{"formula": "Rh5PtAl6", "sg": "Cmmm, No. 65", "xc": "LAK", "density of electronic states g(E) within roughly 0.4 eV on either side of the Fermi level [states/eV per atom]": 0.301}
{"formula": "HfVSn2O8", "sg": "Immm, No. 71", "xc": "HSE", "E_f [eV per atom]": -2.35}
{"formula": "Ta2VIr3Rh3Co3", "sg": "P-1, No. 2", "xc": "r²SCAN", "average distance d_avg from Ta to the 12 nearest atoms [angstrom]": 2.678}
{"formula": "RbCaCl3(101)", "sg": "P4/mbm, No. 127", "case": "8.7 Å film", "xc": "HSE", "E_surf [J m⁻²]": 0.29}
{"formula": "Nb3WC4", "sg": "R-3m, No. 166", "xc": "PET-OMat-S (machine-learned potential)", "E_f [eV per atom]": -0.33}
{"formula": "H2P2ZrO6", "case": "N substituting for O in a sheet, 1 in 18", "xc": "HISS", "remark": "doubtful", "E_vac − E_CBM [eV]": 3.79}
{"formula": "ScZrZn2", "case": "(010)-oriented slab, about 14 Å thick ({110} on the underlying cubic axes)", "xc": "HSE", "theoretical Eg [eV]": 0.00}
{"formula": "ordered HfS1.5Se0.5", "sg": "P2_1/m, No. 11", "case": "2D sheet, 1 layer", "xc": "rVV10", "E_f [eV per atom]": -1.50}
{"formula": "MgCd4BeS3Te3", "sg": "Cm, No. 8", "xc": "r²SCAN", "average distance d_avg from Cd to the 4 nearest atoms [angstrom]": 2.692, "average distance d_avg from Mg to the 4 nearest atoms [angstrom]": 2.629}
{"formula": "In2Ga5P6As", "sg": "P1", "xc": "DD-RSH-CAM", "theoretical largest spacing between adjacent energy levels near the Fermi level [eV]": 1.936, "theoretical energy gap between occupied and unoccupied states [eV]": 1.936}
{"formula": "Pt3Ga(101)", "sg": "I4/mcm, No. 140", "case": "9.0 Å film", "xc": "r²SCAN", "E_vac − EF [eV]": 5.17}
{"formula": "LaYPd4Al2", "sg": "P-6m2, No. 187", "case": "Ga at the Al position (Ga(Al)), 1 in 8", "xc": "OFR2", "density of electronic states g(E) within roughly 0.4 eV on either side of the Fermi level [states/eV per atom]": 0.547}
{"formula": "Lu2O3(0001)", "sg": "R-3c, No. 167", "case": "9.8 Å film", "xc": "HSE03", "valence band maximum below the vacuum level [eV]": 4.21}
{"formula": "Ba2Ag2S2Se", "sg": "C2/m", "xc": "HSE", "E_f [eV per atom]": -1.37}
{"formula": "Nb3Cr(110)", "sg": "Fm-3m, No. 225", "case": "11.2 Å film", "xc": "DFT-LDA", "E_vac − EF [eV]": 4.73}
{"formula": "TiV3", "sg": "Fm-3m, No. 225", "xc": "HSE03", "density of electronic states g(E) within roughly 0.4 eV on either side of the Fermi level [states/eV per atom]": 1.464}
{"formula": "CdZn6Te7", "sg": "R3m, No. 160", "xc": "r²SCAN", "E_f [eV per atom]": -0.56}
{"formula": "SrLa5In4(110)", "sg": "P4/mmm, No. 123", "case": "8.3 Å film", "xc": "r²SCAN", "E_surf [J m⁻²]": 0.71}
{"formula": "HfRhSi", "case": "(100) film, about 13 Å thick, with Zr for the outermost Hf", "xc": "HSE", "theoretical Eg [eV]": 0.00}
{"formula": "Sb6S3Se2Te4", "sg": "Cm", "case": "sheet, 2 layers", "xc": "r2SCAN+D3(BJ)", "cleavage energy [J m⁻²]": 0.29}
{"formula": "ZrNb2WN4(11-20)", "sg": "P3m1, No. 156", "case": "5.9 Å film", "xc": "GGA-PBEsol", "density of electronic states g(E) within roughly 0.2 eV on either side of the Fermi level [states/eV per atom]": 0.626}
{"formula": "Sr2Cu", "sg": "I4/mmm", "case": "(101) surface, 11.0 Å film", "xc": "HISS", "theoretical Eg [eV]": 0.00}
{"formula": "In4GaP4As(010)", "sg": "Imm2, No. 44", "case": "8.2 Å film", "xc": "HSE", "valence band maximum below the vacuum level [eV]": 5.53}
{"formula": "La3RuTe2", "sg": "I4/mmm, No. 139", "case": "Ba at the La position (Ba(La)) (6-fold site), 1 in 15", "xc": "MS-PBEl", "remark": "doubtful: it includes the strain energy of another functional's geometry", "substitution energy E_sub [eV]": 0.67}
{"formula": "tetradymite-type Bi2Se2Te", "case": "Ru at the Bi position (Ru(Bi)), 1 in 14", "xc": "HSE", "remark": "doubtful: it includes the strain energy of another functional's geometry", "substitution energy E_sub [eV]": 0.88}
{"formula": "AgF2", "case": "(010) film, about 11 Å thick, with Br for the outermost F", "xc": "r²SCAN", "remark": "doubtful", "density of electronic states g(E) within roughly 0.2 eV on either side of the Fermi level [states/eV per atom]": 0.550}
{"formula": "Ca2LaZn2Ga2", "sg": "R-3m, No. 166", "xc": "r²SCAN", "volume per atom [Å3/atom]": 26.1}
{"formula": "PbCO2Cl(110)", "sg": "C2/m, No. 12", "case": "16.6 Å film", "xc": "HSE12s", "E_vac − E_CBM [eV]": 2.98}
{"formula": "Ga3AlIn2Sb3As3", "sg": "P1", "xc": "SevenNet-l3i5 (machine-learned potential)", "polycrystalline shear modulus in the Voigt-Reuss-Hill approximation [GPa]": 20.82, "Young's modulus E in the Hill approximation [GPa]": 54.53, "highest zone-center phonon frequency of the computed cell [cm⁻¹]": 303.8, "formation energy referenced to the Pmm2 phases of GaInSbAs and GaAlSbAs [meV atom⁻¹]": -1.058, "Poisson's ratio (Voigt–Reuss–Hill average)": 0.309, "Vickers hardness HV from an empirical formula [GPa]": 3.144}
{"formula": "Sc6MgZnO2", "sg": "Fm-3m", "xc": "GGA-PBEsol", "volume per atom [Å3/atom]": 16.8}
{"formula": "HfTiSi", "sg": "P-62m, No. 189", "xc": "r²SCAN", "a-axis length [angstrom]": 6.981, "c-axis lattice parameter [angstrom]": 3.648, "mass density [g/cc]": 8.233, "mean nearest-neighbour distance [angstrom]": 2.646, "minimum interatomic distance [angstrom]": 2.521}
{"formula": "TiCoSi", "sg": "P-62m, No. 189", "case": "Cd at the Ti position (Cd(Ti)), 1 in 9", "xc": "r2SCAN+SOC", "remark": "doubtful: it includes the strain energy of another functional's geometry", "substitution energy E_sub [eV]": 3.09}